We ran PBEsol on Be/O co-substituted wurtzite Al0.75Sc0.25N (8.33% of cation sites Be, 8.33% of anion sites O) (zero external stress, random alloy modelled by one Al32Sc12Be4N44O4 SQS, no domain walls) (remark: not checked against measurements) and found that its piezoelectric constant e33 is 2.51 C/m², its piezoelectric constant e31 is -0.54 C/m², its piezoelectric constant e15 is -0.22 C/m² and its piezoelectric constant e31,f of a clamped film is -1.92 C/m².